Calculated properties

At the PBEsol level, GeHfCSn [No. 160] shows a density of 8.189 g/cm^3, a mean nearest-neighbour (NN) spacing of 2.249 Å, an a of 3.404 Å, a lattice parameter c of 23.15 Å and an average distance from the Hf site to its first coordination shell of 2.093 Å.